DFT results

hexagonal lanthanum platinum boride (La$_{3}$Pt$_{13}$B$_{2}$) (P6/mmm) by r2SCAN -> hyperbolic spectral bandwidth Δ(ħω) 0.00 eV, average interband contribution to Im(ε) in the 800–2500 nm range 48
tetragonal La$_{2}$ScTe$_{2}$S$_{2}$ (I4/mmm) by r2SCAN+rVV10 -> ΔH$_{f}$ -2.04 eV/atom